First-principles data

Formula  Space group  Method  G-modulus [GPa]  Young's modulus [GPa]
orthorhombic Al4Ni3Mn  #65  DFT (r2SCAN)  64  168
BaCd4Al12Se9S12  Fmm2  r²SCAN+rVV10  20  50
hexagonal AlTa2B6  #191  DFT (r2SCAN)  169  422
Sr2Hf7C7O2  I4/mmm  DFT (r2SCAN)  110  261
cubic Nb2Sc6C7  #212  DFT (r2SCAN)  116  280
Rh2InP2  I4/mmm  r²SCAN+rVV10  21  57
TaGeAs  Pnma  DFT (r2SCAN)  103  252
triclinic Ti16GdGe15O48  #1  r²SCAN+U+rVV10  30  77
cubic In2IrLi  #225  DFT (r2SCAN)  43  114
trigonal Sr3Tl2O4  #164  r²SCAN+rVV10  30  75
trigonal Zr2ScN3  #164  DFT (r2SCAN)  169  412
cubic Ni16Mg6As7  #225  DFT (r2SCAN)  62  163
Ca2ZnAl  Pmc21  DFT (r2SCAN)  19  49
orthorhombic NbTi3LaN5  #59  DFT (r2SCAN)  130  329
tetragonal Nb5Ge3  -  DFT (r2SCAN)  102  260
triclinic Ta5Ti16LiC14O9  #1  DFT (r2SCAN)  135  332
cubic Al12Si  #204  DFT (r2SCAN)  31  82
tetragonal Zn7Mg13Sb4O28F4  #121  DFT (r2SCAN)  65  168
orthorhombic ScLiS2  #59  r²SCAN+rVV10  42  102
orthorhombic ZnPb2TeF4  #31  DFT (r2SCAN)  19  49
hexagonal IrOs3  #194  DFT (r2SCAN)  249  625
Cs2Al4Sb3Te2I  P-4m2  r²SCAN+rVV10  20  50
hexagonal Mo2Ta7CsN10  #187  r²SCAN+rVV10  178  445
Mo4TcAs4  I4/m  r²SCAN+rVV10  83  214
Mg3Ti4N2  P63/mmc  DFT (r2SCAN)  75  181
alpha-lithium vanadyl phosphate  -  r²SCAN+U  52  132
YPd2Ga  P63/mmc  DFT (PBEsol)  40  108
monoclinic MoZrSr2O6  #14  DFT (r2SCAN)  80  206
TlZr2AsSe2  R3m  r²SCAN+rVV10  31  80
tetragonal Mg12KO10F5  #123  DFT (r2SCAN)  91  221
tetragonal zinc germanium nitride  #115  DFT (r2SCAN)  104  264
Pt2Ti5N4  P-3m1  DFT (LDA)  118  309